Sc3Hf2Ga3 in P63/mcm, (10-10) surface
functional: r2SCAN
Ead (intact CH4, r2SCAN): -0.25 eV

AgCuCdSiSe4 in I-4
functional: r2SCAN
enthalpy of formation: -0.47 eV per atom

BiTa7V7TcO40 in Cm
functional: r²SCANh
crystal density: 4.70 g/cc
energy above the convex hull of competing phases: 36 meV atom⁻¹

Nb2MnFe2Si in Cmcm
functional: r2SCAN
energy gain of the FM state over the most stable alternative spin configuration: -35 meV per magnetic atom

Ba7Zr(BO3)6 in R-3
functional: r²SCAN+rVV10
crystal density: 4.92 g/cc
energy above the convex hull of competing phases: -12 meV atom⁻¹
cohesive energy per atom: 6.60 eV per atom

ordered CsK1.5Li1.5Ba0.5Ca0.5NiAs2S2 in P-1, no. 2
functional: r²SCANh
magnetic moment: 0.00 μ_B/atom

Ga2AlF7 in Cmcm, no. 63
functional: r²SCAN+rVV10
magnetic moment: 0.00 μ_B/atom

ZrTaTc2 in Fm-3m, no. 225, (1 1 0) surface plane
functional: r2SCAN
workfunction: 4.36 eV